We ran HSE06+D3(BJ) on an O vacancy near the interface of amorphous HfO<sub>2</sub> on one-layer WSe<sub>2</sub> (a-HfO<sub>2</sub> side, 5.0 Å from interface 2, site with 3 Hf nearest neighbors) (remark: one site in one model; one charge is only metastable; the defect moves or rebonds away from this site; a lower structure may be missing; this method missed its lab check) and found that its transition level above valence band of monolayer WSe2 (+2/+1) is 2.10 eV, its transition level below conduction band of monolayer WSe2 (+2/+1) is -0.35 eV, its transition level above valence band of amorphous HfO2 (+2/+1) is 4.41 eV, its transition level below conduction band of amorphous HfO2 (+2/+1) is 1.15 eV, its transition level above valence band of monolayer WSe2 (+2/0) is 1.92 eV and its transition level below conduction band of monolayer WSe2 (+2/0) is -0.17 eV.